## copper (Cu) in Fm-3m, cubic, free-standing (110) nanofilm (thickness 0.76 nm), 6 atomic layers thick, top surface covered by an ordered oxygen overlayer at 5.5 atoms nm⁻², T = 300 K, current ∥ [001]
RPBE on rescaled r2SCAN geometries results
remark: not checked against measurements
ballistic electrical conductance per unit transverse length: 6.18 G₀/nm
ballistic conductance normalised to cross-sectional area: 0.615 ×10¹⁵ S/m²
area-normalized ballistic conductance relative to bulk: 0.585
bulk-normalized conductivity (CRTA, same τ as bulk): 0.277
ballistic conductance relative to the clean film along the same crystal direction: 0.628

## RuAl in Pm-3m, free-standing 2.95 nm thick (110) film, 14 atomic layers, with 7.9 N atoms/nm² adsorbed in an ordered layer on the top face, 300 K, current along [1-10]
RPBE on rescaled r2SCAN geometries results
remark: not checked against measurements; functionals differ widely on its moments
ballistic electrical conductance per unit transverse length: 29.2 G₀/nm
ballistic conductance normalised to cross-sectional area: 0.756 ×10¹⁵ S/m²
area-normalized ballistic conductance relative to bulk: 0.569
bulk-normalized conductivity (CRTA, same τ as bulk): 0.410
ballistic conductance relative to the clean film along the same crystal direction: 0.830

## Pt in Fm-3m, free-standing 1.13 nm thick (111) film, 5 atomic layers, 300 K, current along [1-21]
PBEsol + non-self-consistent spin-orbit coupling results
remark: not checked against measurements
ballistic electrical conductance per unit transverse length: 22.2 G₀/nm
ballistic conductance normalised to cross-sectional area: 1.52 ×10¹⁵ S/m²
area-normalized ballistic conductance relative to bulk: 0.856
bulk-normalized conductivity (CRTA, same τ as bulk): 0.725

## Co in P63/mmc, free-standing 1.06 nm thick (10-10) film, 10 atomic layers, both faces Co-terminated and cut 0.71 Å above the next layer, 300 K, current along [1-210]
GGA-PBEsol results
remark: not checked against measurements
ballistic electrical conductance per unit width with a rigid -0.2 eV shift of the Fermi level: 16.9 G₀/nm
ballistic electrical conductance per unit width with a rigid -0.1 eV shift of the Fermi level: 16.7 G₀/nm
ballistic electrical conductance per unit width with a rigid +0.1 eV shift of the Fermi level: 16.5 G₀/nm
ballistic electrical conductance per unit width with a rigid +0.2 eV shift of the Fermi level: 17.3 G₀/nm

## dipalladium silicide (Pd2Si) in P-62m, hexagonal, free-standing (10-10) nanofilm (thickness 0.56 nm), atomic layers: 7, termination: Pd on Si (both faces), unrelaxed first interlayer spacing: 0.34 Å, temperature: 300 K, current direction: [0001]
PBEsol on rescaled r2SCAN geometries results
remark: not checked against measurements
ballistic electrical conductance per unit transverse length: 3.00 G₀/nm
ballistic conductance normalised to cross-sectional area: 0.417 ×10¹⁵ S/m²
area-normalized ballistic conductance relative to bulk: 0.874
bulk-normalized conductivity (CRTA, same τ as bulk): 0.521

## cobalt disilicide (CoSi2) in Fm-3m, cubic, free-standing (111) nanofilm (thickness 3.07 nm), 30 atomic layers, Si termination top and bottom, bulk-truncated d12(Si–Co) = 0.77 Å, ordered N adatoms (8.2 nm⁻²) on the top face only, 300 K, I ∥ [10-1]
RPBE on rescaled r2SCAN geometries results
remark: not checked against measurements
ballistic electrical conductance per unit width with a rigid -0.2 eV shift of the Fermi level: 30.1 G₀/nm
ballistic electrical conductance per unit width with a rigid -0.1 eV shift of the Fermi level: 28.7 G₀/nm
ballistic electrical conductance per unit width with a rigid +0.1 eV shift of the Fermi level: 25.6 G₀/nm
ballistic electrical conductance per unit width with a rigid +0.2 eV shift of the Fermi level: 23.6 G₀/nm

## titanium disilicide (TiSi2) in Fddd, orthorhombic, free-standing (001) nanofilm (thickness 1.7 nm), a shortest and c longest, 8 atomic planes, 5.1 ordered H adatoms per nm² on the top side, I ∥ [1-10] at 300 K
PBEsol on rescaled r2SCAN geometries results
remark: not checked against measurements
ballistic electrical conductance per unit transverse length: 9.47 G₀/nm
ballistic conductance normalised to cross-sectional area: 0.432 ×10¹⁵ S/m²
area-normalized ballistic conductance relative to bulk: 0.692
bulk-normalized conductivity (CRTA, same τ as bulk): 0.434
ballistic conductance relative to the clean film along the same crystal direction: 0.926

## IrAl in Pm-3m, free-standing 0.43 nm thick (111) film, 5 atomic layers, both faces Al-terminated, 300 K, current along [1-21]
r²SCAN results
remark: not checked against measurements
ballistic electrical conductance per unit width with a rigid -0.2 eV shift of the Fermi level: 5.10 G₀/nm
ballistic electrical conductance per unit width with a rigid -0.1 eV shift of the Fermi level: 4.80 G₀/nm
ballistic electrical conductance per unit width with a rigid +0.1 eV shift of the Fermi level: 3.17 G₀/nm
ballistic electrical conductance per unit width with a rigid +0.2 eV shift of the Fermi level: 2.93 G₀/nm